Calculated properties

hydroxylated monoclinic ZrO2(-111), with 4.5 bridging OH per nm², F atom (bonded to C; one of 2 alike) of intact adsorbed hexafluorobutadiene, coverage 0.75 per nm² by PBEsol ΔSCF on r2SCAN+rVV10 geometries (remark: not checked against measurements) => core-level F 1s binding-energy shift (relative to F bonded to C in gaseous C4F6, F-C 1.31 Å) -1.73 eV
alpha-tin monoxide, nearest-neighbor H_i–F_O pair, charge 0, atom: F with 2 Sn at 2.15 Å and 2 O at 2.78 Å, part of the defect by PBEsol ΔSCF on r2SCAN geometries (remark: such values missed their lab check, which had only other elements) => core-level F 1s binding-energy shift (relative to F on O's site at charge +1) -0.84 eV
Ge(100)-(2×1), with one OH and one H on each dimer, and every OH on the same side of the row, F atom (bonded to Ge of the surface; F-surface Ge 1.80 Å) of reacted ClF3 (split into ClF (with no bond to the surface) and 2 × F (on Ge)), coverage 0.78 per nm² by PBEsol ΔSCF on r2SCAN+rVV10 geometries (remark: not checked against measurements; other products may be lower) => core-level F 1s binding-energy shift (relative to F bonded to Cl in gaseous ClF3, a mean over 3 such atoms) -3.84 eV
surface-fluorinated (-111)-oriented monoclinic HfO2 (fluorine areal density 18.3 nm⁻²), F atom (bonded to Mo; F-Mo 1.81 Å) of intact adsorbed MoF6, coverage = 0.76/nm2 by HSE06 ΔSCF on r2SCAN+rVV10 geometries (remark: not checked against measurements; the surface is metastable, as it has a lower form; a bond of the surface opens; less sure, as electrons probably drifted into a level that the hole pulls down) => core-level F 1s binding-energy shift (relative to F bonded to Mo in gaseous MoF6) 0.53 eV
clean (10-10)-oriented GaN surface, F atom (in F5W; bonded to W; F-W 1.88 Å) of the adsorbed product of the step WF6 → WF5* + F*, coverage = 1.01/nm2 by r2SCAN ΔSCF on r2SCAN+rVV10 geometries (remark: not checked against measurements; the product may have lower forms; less sure, as electrons probably drifted into a level that the hole pulls down) => core-level F 1s binding-energy shift (relative to F bonded to W in gaseous WF6) -3.90 eV, final-state (screening) part of the F 1s shift (relative to F bonded to W in gaseous WF6) -1.93 eV
4H-silicon carbide (P63mc), nearest-neighbor Ga_Si–F_C pair, 4H polytype, charge 0, on the Si site with 4 C at 1.89 to 1.90 Å and the C site with 4 Si at 1.89 Å, atom: F with 1 Si at 1.66 Å and 1 Ga at 2.07 Å, part of the defect by PBEsol ΔSCF on r2SCAN geometries (remark: such values missed their lab check, which had only other elements) => core-level F 1s binding-energy shift (relative to F on C's site at charge +1) -1.06 eV
zircon-type ZrSiO4, nearest-neighbor Vac_O–F_O pair, charge +3, atom: F with 2 Zr at 2.11 to 2.22 Å and 2 O at 2.43 to 2.54 Å, part of the defect by HSE06 ΔSCF on r2SCAN geometries (remark: such values missed their lab check, which had only other elements) => core-level F 1s binding-energy shift (relative to F on O's site at charge +1) -2.71 eV
H-terminated Si(111) (one H per top-layer Si atom), F atom (in C2H2F3O2; bonded to C; one of 3 alike) of reacted CF3COOH (turned into C2H2F3O2 (with H from the slab, on Si)), coverage = 0.87/nm2 by r2SCAN ΔSCF on r2SCAN+rVV10 geometries (remark: not checked against measurements; other products may be lower) => core-level F 1s binding-energy shift (relative to F bonded to C in gaseous CF3COOH) -1.75 eV, initial-state part of the F 1s shift (relative to F bonded to C in gaseous CF3COOH) -0.44 eV, final-state (screening) part of the F 1s shift (relative to F bonded to C in gaseous CF3COOH) -1.31 eV
Cu(100) (clean surface), F atom (bonded to 2 Cu of the surface; one of 2 alike) of reacted F2 (split into 2 × F (on Cu)), coverage = 0.99/nm2 by RPBE ΔSCF on r2SCAN+rVV10 geometries (remark: not checked against measurements; other products may be lower) => core-level F 1s binding-energy shift (relative to F bonded to F in gaseous F2, after adding the adsorbate-free surface's work function) -9.47 eV
AlN(0001), with NH2 on three in four of the top Al atoms and NH3 on the rest, F atom (no bond to the surface; accepting 2 H bonds from N) of reacted ClF3 (split into ClF2 (with no bond to the surface) and F (on H)), coverage 1.00 per nm² by r2SCAN ΔSCF on r2SCAN+rVV10 geometries (remark: not checked against measurements; the slab has an unscreened polarization field; other products may be lower) => core-level F 1s binding-energy shift (relative to F bonded to Cl in gaseous ClF3, a mean over 3 such atoms) -6.35 eV, initial-state part of the F 1s shift (relative to F bonded to Cl in gaseous ClF3, a mean over 3 such atoms) -4.74 eV, final-state (screening) part of the F 1s shift (relative to F bonded to Cl in gaseous ClF3, a mean over 3 such atoms) -1.61 eV
pristine β-Si3N4(0001), F atom (bonded to C; F-C 1.30 Å; one of 2 alike) of intact adsorbed hexafluorobutadiene, coverage = 0.67/nm2 by r2SCAN ΔSCF on r2SCAN+rVV10 geometries (remark: not checked against measurements; the surface is metastable, as it has a lower form; at best metastable, as a reacted form is lower; less sure, as electrons probably drifted into a level that the hole pulls down) => core-level F 1s binding-energy shift (relative to F bonded to C in gaseous C4F6, F-C 1.31 Å) 0.22 eV, final-state (screening) part of the F 1s shift (relative to F bonded to C in gaseous C4F6, F-C 1.31 Å) -0.96 eV
SiO2(101) (α-cristobalite, 4.9 Si–CH3 nm⁻²), F atom (bonded to Si of the surface) of reacted ClF3 (split into ClF (with no bond to the surface), CH3F (with CH3 from the slab, with no bond to the surface) and F (on Si)), coverage = 0.61/nm2 by r2SCAN ΔSCF on r2SCAN+rVV10 geometries (remark: not checked against measurements; other products may be lower) => core-level F 1s binding-energy shift (relative to F bonded to Cl in gaseous ClF3, a mean over 3 such atoms) -1.33 eV, initial-state part of the F 1s shift (relative to F bonded to Cl in gaseous ClF3, a mean over 3 such atoms) -1.16 eV, final-state (screening) part of the F 1s shift (relative to F bonded to Cl in gaseous ClF3, a mean over 3 such atoms) -0.17 eV